DFT results

infinite-layer nickelate GdNiO2 by PBEsol+U => density of states within about 0.2 eV of the Fermi level 0.313 states/eV per atom, mean Fermi velocity 5.014 10⁵ m/s, spin polarisation near the Fermi level 1.69 %, largest spin moment on one atom 6.874 μB
Rh3AgCu2Al2 [Pmmm, #47], uniaxially strained by +1.6% along [010], zero transverse strain by AM05 => density of states within about 0.2 eV of the Fermi level 0.378 states/eV per atom
AgCuNiSn [Pmmm, #47] by HSE06 hybrid DFT => density of states within about 0.2 eV of the Fermi level 0.295 states/eV per atom, mean Fermi velocity 9.544 10⁵ m/s
MAX-phase Ti2GaN, uniaxially strained by +0.75% along [0001] by DFT-LDA => density of states within about 0.2 eV of the Fermi level 0.417 states/eV per atom
Ca2Pt2Zn [Immm, #71] by DFT (PBEsol) => density of states within about 0.2 eV of the Fermi level 0.408 states/eV per atom, shear modulus (Hill average) 37.84 GPa, Young's modulus (Hill average) 99.40 GPa, Poisson's ratio (Hill average) 0.314, longitudinal speed of sound in a polycrystal 3.999 km/s, transverse speed of sound in a polycrystal 2.084 km/s
Ru4NiAl5 [C2/m, #12], uniaxially strained by +3% along [010] by HSE06 hybrid DFT => density of states within about 0.2 eV of the Fermi level 0.241 states/eV per atom, energy relative to the unstrained cell 11.32 meV/atom, uniaxial stress, positive in tension 9.330 GPa
WB4 [Immm, #71] by DFT (PBEsol) => density of states within about 0.2 eV of the Fermi level 0.083 states/eV per atom
TaWIrRh5 [Amm2] by SG4 => density of states within about 0.2 eV of the Fermi level 0.561 states/eV per atom
Mg3Pt4Ga [P4/mmm, #123] by r2SCAN meta-GGA => density of states within about 0.2 eV of the Fermi level 0.253 states/eV per atom, shear modulus (Hill average) 56.38 GPa, Young's modulus (Hill average) 149.9 GPa, elastic constant C11 212.5 GPa, elastic constant C12 101.6 GPa, elastic constant C13 127.8 GPa
Pt3In [I4/mmm] by DFT (PBEsol) => density of states within about 0.2 eV of the Fermi level 0.886 states/eV per atom, mean Fermi velocity 3.374 10⁵ m/s, shear modulus (Hill average) 56.14 GPa, Young's modulus (Hill average) 155.4 GPa, elastic constant C11 276.6 GPa, elastic constant C12 183.4 GPa
Zr2VAu [P4/mmm, #123] by r2SCAN meta-GGA => density of states within about 0.2 eV of the Fermi level 1.100 states/eV per atom, mean Fermi velocity 3.153 10⁵ m/s
La3Mg4Lu [P4/mmm, #123], under biaxial strain of +1.5% in the (001) plane by r²SCAN+D4 => density of states within about 0.2 eV of the Fermi level 1.072 states/eV per atom, energy relative to the unstrained cell 1.990 meV/atom, mean in-plane stress, positive in tension 0.617 GPa
MgTi3Ru4 [R-3m, #166] by r2SCAN meta-GGA => density of states within about 0.2 eV of the Fermi level 0.641 states/eV per atom, shear modulus (Hill average) 89.43 GPa, Young's modulus (Hill average) 234.0 GPa, elastic constant C11 319.6 GPa, elastic constant C12 138.5 GPa, elastic constant C13 154.0 GPa
Rh3PtCu4 [P2/m], at 12 GPa by HSE06 hybrid DFT => density of states within about 0.2 eV of the Fermi level 0.354 states/eV per atom
Ba2PdF6 [I4/mmm, #139] by DFT (PBEsol) (remark: doubtful: a missing or small moment may come from starting with too little spin, or none) => density of states within about 0.2 eV of the Fermi level 0.156 states/eV per atom
NbW [Amm2, #38], uniaxially strained by -1.6% along [001] by r2SCAN meta-GGA => density of states within about 0.2 eV of the Fermi level 0.644 states/eV per atom, energy relative to the unstrained cell 2.137 meV/atom, uniaxial stress, positive in tension -2.811 GPa
BaGe2 [P-3m1, #164] by r2SCAN meta-GGA => density of states within about 0.2 eV of the Fermi level 0.096 states/eV per atom
La5As4Bi [I4/mmm, #139] by DFT (PBEsol) => density of states within about 0.2 eV of the Fermi level 0.105 states/eV per atom
beta-Pt2Si, strained +3.38% in shear between [0001] and [1-100] by LAK => density of states within about 0.2 eV of the Fermi level 0.197 states/eV per atom
RhCu4Al5 [C2/m], +3% biaxial strain in the (010) plane by DFT (PBEsol) => density of states within about 0.2 eV of the Fermi level 0.291 states/eV per atom, energy relative to the unstrained cell 19.44 meV/atom, mean in-plane stress, positive in tension 6.873 GPa
Co2Cu5Al [R-3m, #166], uniaxially strained by +0.75% along [0001] by DFT (PBEsol) => density of states within about 0.2 eV of the Fermi level 0.628 states/eV per atom, spin polarisation near the Fermi level -44.59 %, largest spin moment on one atom 1.582 μB, energy relative to the unstrained cell 0.499 meV/atom, uniaxial stress, positive in tension 1.914 GPa
BaTiH4 [R-3m, #166] by DFT (PBEsol) => density of states within about 0.2 eV of the Fermi level 0.481 states/eV per atom, shear modulus (Hill average) 30.15 GPa, Young's modulus (Hill average) 77.73 GPa, elastic constant C11 82.60 GPa, elastic constant C12 32.90 GPa, elastic constant C13 52.39 GPa
VCrO2 [R-3m, #166] by SOGGA (remark: not the ground state) => density of states within about 0.2 eV of the Fermi level 0.735 states/eV per atom, mean Fermi velocity 2.745 10⁵ m/s, spin polarisation near the Fermi level 12.63 %, largest spin moment on one atom 2.438 μB
Ti2Ag [I4/mmm, #139], uniaxially strained by -0.75% along [100] by DFT (PBEsol) => density of states within about 0.2 eV of the Fermi level 0.760 states/eV per atom, mean Fermi velocity 3.152 10⁵ m/s, energy relative to the unstrained cell 0.367 meV/atom, uniaxial stress, positive in tension -0.659 GPa
Ti4WCu3 [P4/mmm, #123] by r2SCAN meta-GGA => density of states within about 0.2 eV of the Fermi level 0.770 states/eV per atom, spin polarisation near the Fermi level 2.28 %, largest spin moment on one atom 0.771 μB
ZrPdGe [P-6m2, #187] by HSE06 hybrid DFT => density of states within about 0.2 eV of the Fermi level 0.300 states/eV per atom, mean Fermi velocity 6.298 10⁵ m/s, shear modulus (Hill average) 70.71 GPa, Young's modulus (Hill average) 184.4 GPa, energy relative to the Pnma structure 122.8 meV/atom, Poisson's ratio (Hill average) 0.304
NiSi [P2_1/c, #14] by r2SCAN meta-GGA => density of states within about 0.2 eV of the Fermi level 0.385 states/eV per atom
Al2FeCu2 [I4/mmm] by MS-PBEl => density of states within about 0.2 eV of the Fermi level 0.303 states/eV per atom
Mo4Al3 [Fmmm, #69] by DFT (PBEsol) => density of states within about 0.2 eV of the Fermi level 0.556 states/eV per atom, shear modulus (Hill average) 86.90 GPa, Young's modulus (Hill average) 227.6 GPa, Poisson's ratio (Hill average) 0.309, longitudinal speed of sound in a polycrystal 6.546 km/s, transverse speed of sound in a polycrystal 3.440 km/s
YPd6Sb [P4/mmm], -1.2% uniaxial strain along [001] by r2SCAN meta-GGA => density of states within about 0.2 eV of the Fermi level 0.424 states/eV per atom, energy relative to the unstrained cell 0.848 meV/atom, uniaxial stress, positive in tension -1.349 GPa
Eu3ScPt4 [P4/mmm] by DFT (PBEsol) => density of states within about 0.2 eV of the Fermi level 2.853 states/eV per atom, spin polarisation near the Fermi level 88.13 %, largest spin moment on one atom 6.676 μB
PtNi2 [P-3m1, #164], in the CoNi2 lattice by r2SCAN meta-GGA => density of states within about 0.2 eV of the Fermi level 1.151 states/eV per atom, mean Fermi velocity 3.670 10⁵ m/s, spin polarisation near the Fermi level -77.20 %, largest spin moment on one atom 0.761 μB